DFT results

1. HfZrCoAs (P21/m): mBEEF density of states within about 0.2 eV of the Fermi level 0.689 states/eV per atom
2. Ag₃AuO₁₀Ru₂ (No. 25): r²SCAN+D3(BJ) net moment 0.02 μB/atom
3. Ag₂AlPd₂(110) slab (No. 139), 4.1 Å film: MS0 computed band gap 0.00 eV
4. Mg₅S₃SeTe (No. 44): r²SCAN volume 19.9 Å³/atom
5. Ta3Mo (Imma): r²SCAN+SOC density of states within about 0.2 eV of the Fermi level 1.004 states/eV per atom
6. CoFeNiPt(11-20) slab (No. 160), 7.8 Å film: MACE-MPA-0 (machine-learned potential) surface energy 2.09 J/m2
7. Hf2S3Te (C2/m), sheet, 3 layers: HSE06+D3 ionization energy 5.40 eV
8. BiIn₂Ti₅ (No. 69): PET-OMAD-S (machine-learned potential) volume 18.2 Å³/atom
9. CaZnIn2N2 (Imma): PET-OMAD-S (machine-learned potential) highest zone-centre vibration of the computed cell 617.5 cm⁻¹
10. Pd₅SiZn₂(100) slab (No. 55), 13.4 Å film: r²SCAN mean distance to the nearest neighbour 2.471 Å, distance between the film's outermost nuclei 12.39 Å, shortest distance between two atoms 2.348 Å
11. AlCrMnTi(110) slab (No. 216), 8.4 Å film: LDA (remark: doubtful: it includes the strain energy of another functional's geometry) surface energy 2.57 J/m2
12. Ge₂Ni₃(10-11) slab (No. 166), 8.3 Å film: HSE06 density of states within about 0.2 eV of the Fermi level 0.380 states/eV per atom
13. Ag₂Ba₂Sr (No. 127), neutral silver monovacancy, 30-atom cell: HSE06 density of states within about 0.4 eV of the Fermi level 0.674 states/eV per atom
14. Nb₂Si₆W (No. 21): PBEsol+DMFT largest lasting moment of a d shell in the paramagnet 0.079 μB, largest instantaneous moment of a d shell 1.708 μB
15. Ga₄IIn₄Te₇ (No. 74), far pair: HSE06 (remark: doubtful: it includes the strain energy of another functional's geometry) interaction energy of the pair (negative for attraction) 0.486 eV
16. CdCs₂F₆Ni (No. 225): AK13 (remark: not the ground state) largest spin moment on one atom 1.771 μB